DFT results

We ran r2SCAN meta-GGA on an As dopant on a P site (AsP) in PNO (P3₂) (1 in 18) (remark: doubtful: the cell isn't fully relaxed) and found that its ΔE_sub is 3.37 eV.
When Ni substituting for Rh in VRh (P4/mmm) (1 in 16) is calculated with DFT-LDA, the density of states within about 0.4 eV of the Fermi energy is 1.096 states/eV per atom.
We ran DFT (PBEsol) on a neutral O monovacancy (VO) (site 2 of 2) in Pb₂CoTeO₆ (C2/m) (30-atom cell) and found that its net magnetic moment of the simulation cell (spin only) is 9 μ_B and its highest spin moment of any atom is 2.437 μ_B.
When the (010) face of Tl₃Cd₂I₇ (Pbam) (22.1 Å film) is calculated with DFT (PBEsol), the IP is 5.66 eV.
When V2Au3 (P4/nmm) is calculated with DFT (PBEsol) (remark: doubtful), the lowest optical phonon frequency at Γ (imaginary shown as negative) is 43.86 1/cm.
When a neutral Ti vacancy (site 1 of 3) in Ti2S3 (P-31c) (40-atom cell) is calculated with DFT-LDA, the density of states within about 0.4 eV of the Fermi energy is 0.570 states/eV per atom.
We ran rev-vdW-DF2 on Mg2SbAsSe6 (R3) and found that its CBM effective mass is 0.52 m_e.
We ran DFT (PBEsol) on the (0001) face of TaCo₂Ni (R-3m) (6.2 Å film) and found that its net magnetic moment μ is 0.32 μB per atom.
When the (101) face of Mg₄IrCu (P4/mmm) (9.1 Å film) is calculated with vdW-DF (remark: doubtful: it includes the strain energy of another functional's geometry), the surface energy σ is 1.24 J m⁻².
When Sn substituting for Nb in NbRh3 (Pm-3m) (25% Sn) is calculated with r2SCAN meta-GGA, the density of states within about 0.4 eV of the Fermi energy is 0.658 states/eV per atom.
When NaAgAlBS₄ (C2) is calculated with DFT-LDA (remark: doubtful: it includes the strain energy of another functional's geometry), the Ag₂AlBS₄–Na₂AlBS₄ mixing energy (I-4 endmembers as reference) is 41.43 meV per atom.
We ran HSE06 hybrid DFT on the (001) face of GeSi₅ (P2/c) (16.4 Å film, hydrogen-capped) (remark: doubtful: the cell's symmetry or starting geometry may have kept it from a lower structure) and found that its IP is 5.14 eV.
We ran HISS on the (010) surface of Ga3NPSb (Cm) (7.5 Å film) (remark: doubtful: it includes the strain energy of another functional's geometry) and found that its surface energy σ is 0.46 J m⁻².
We ran rMS-RPBEl on CaMg2CdSe4 (I4/mmm) and found that its E_form is -1.18 eV atom⁻¹.
When a neutral Se-on-Pt antisite (SePt) (site 2 of 5) in ordered PtS₀.₄Se₀.₆Te (P3m1) (60-atom cell) is calculated with MS-PBEl, the density of states within about 0.4 eV of the Fermi energy is 0.298 states/eV per atom.
We ran DFT-LDA on a B dopant on a C site (BC) (site 4 of 6) in ordered Sn₁.₅Si₂.₅GeC₃ (P1) (1 in 12) (remark: doubtful: it includes the strain energy of another functional's geometry) and found that its ΔE_sub is -0.86 eV.
We ran r2SCAN meta-GGA on a Hg dopant on a Ga site (HgGa) in delafossite copper gallium oxide (R-3m) (25% Hg) and found that its unit-cell parameter a is 3.116 Å, its length of lattice vector c is 17.11 Å, its mean dopant-site bond length (CN = 6) is 2.268 Å and its relative variation of the volume per atom is 9.257 %.
We ran PET-OMat-S (machine-learned potential) on the (11-20) surface of CaAl2Si2-type BaMg2As2 (P-3m1) (11.2 Å film) and found that its surface energy σ is 0.62 J m⁻².
When the (001) face of NbV₂Ga₂ (C2/m) (9.7 Å film) is calculated with PET-OMat-S (machine-learned potential), the surface energy σ is 2.23 J m⁻².
We ran HISS on K2PtCl6-type rubidium hafnium chloride and found that its calculated largest gap near E_F is 6.145 eV and its calculated HOMO-LUMO gap is 6.145 eV.
When the (100) surface of Ti2VC3 (I4/mmm) (6.0 Å film) is calculated with PBEsol+DMFT, the largest long-lived d-shell local moment in the paramagnetic state is 0.204 μ_B, the instantaneous d-shell moment (maximum over sites) is 1.740 μ_B and the quasiparticle mass enhancement 1/Z is 1.138.
We ran r2SCAN meta-GGA on the (10-10) face of HfCoAl (P-62m) (11.8 Å film) and found that its workfunction is 4.09 eV.
When a Sn dopant on an As site (SnAs) in In₇As₂Sb₅ (C2/m) (1 in 6) is calculated with r²SCAN+SOC, the density of states within about 0.4 eV of the Fermi energy is 0.507 states/eV per atom.
When ordered BaMnAl₀.₅In₂.₅ (I4/mmm) is calculated with PET-OMat-S (machine-learned potential) (remark: not the ground state), the E_form is -0.17 eV atom⁻¹.